Computed values

With r²SCAN+rVV10, we obtain for a shorted capacitor of wurtzite Al0.67Sc0.33N (0001) between Pt(111) electrodes (8 cation planes thick, ordered alloy with zigzag chains of the rarer cation, fcc Pt strained to fit the film, single domain, with In in place of all the outermost cations at its top interface, polarized toward the top interface, planes counted from the interface that the polarization points away from) (remark: not checked against measurements) a LDOS at E_F (cation plane 1) of 0.021 per eV per cation, a LDOS at E_F (cation plane 2) of 0.0023 per eV per cation, a LDOS at E_F (cation plane 3) of 0.00037 per eV per cation, a LDOS at E_F (cation plane 4) of 0.00024 per eV per cation, a LDOS at E_F (cation plane 5) of 0.00082 per eV per cation and a LDOS at E_F (cation plane 6) of 0.0023 per eV per cation.

Calculations on a wurtzite Ga0.67Sc0.33N(0001) film sandwiched between two Mo(110) electrodes under short-circuit boundary conditions (8 cation planes thick, ordered alloy with zigzag chains of the rarer cation, bcc Mo strained to fit the film, single domain, planes counted from the interface that the polarization points away from) with r²SCAN+rVV10 (remark: not checked against measurements; the electrode is strained by up to 5.2%; an interface reacted) yield a LDOS at E_F (cation plane 1) of 0.074 per eV per cation, a LDOS at E_F (cation plane 2) of 0.0072 per eV per cation, a LDOS at E_F (cation plane 3) of 0.00090 per eV per cation, a LDOS at E_F (cation plane 4) of 0.00018 per eV per cation, a LDOS at E_F (cation plane 5) of 0.00047 per eV per cation and a LDOS at E_F (cation plane 6) of 0.0037 per eV per cation.

With r²SCAN+rVV10, we obtain for a shorted capacitor of polar (Pca21) Hf0.5Zr0.5O2 (001) between Ti-ended TiN(111) electrodes (8 cation planes thick, ordered alloy, rock-salt TiN strained to fit the film, abrupt single-domain model, polarization counted from cubic fluorite, with La in place of all the outermost cations and 1/2 O removed for each outermost cation at its top interface, polarized toward the top interface, planes counted from the interface that the polarization points away from) (remark: not checked against measurements) a LDOS at E_F (cation plane 1) of 0.22 per eV per cation, a LDOS at E_F (cation plane 2) of 0.011 per eV per cation, a LDOS at E_F (cation plane 3) of 0.0015 per eV per cation, a LDOS at E_F (cation plane 4) of 0.00015 per eV per cation, a LDOS at E_F (cation plane 5) of 0.00019 per eV per cation and a LDOS at E_F (cation plane 6) of 0.0018 per eV per cation.